Computed values

SOGGA predicts that Ba2CuO3 (Immm) has a density of states within about 0.4 eV of the Fermi level of 0.127 states/eV per atom.